Crystal; Symmetry; System; experimental value; Method; Computed band gap [eV]
InFe2Zr2; P4/mbm, #127; -; -; AM05; 0.00
anti-CdI2-type Ti2O; P-3m1, #164; -2% axial strain in the [1-100] direction; -; PBEsol+DMFT; 0.00
PbCu2BeTe4; Ama2, #40; -; -; DFT (r2SCAN); 0.00
InSb; -; biaxial ε∥ = -1.6%, (110) plane; unstrained InSb (F-43m): band gap = 0.17 eV (298 K); hybrid DFT (HSE06); 0.40
Pt2Mg4YSr; Amm2, #38; -; -; mBEEF; 0.00
Bi2Sc2Sb2Te9; Cm, #8; -; -; r2SCANh; 1.08
Ni3P2; P-4m2, #115; at the lattice parameters of Rh3P2; -; HSEsol+SOC; 0.00
ZrTe2; P63mc, #186; -; -; HSE06+D3(BJ); 0.00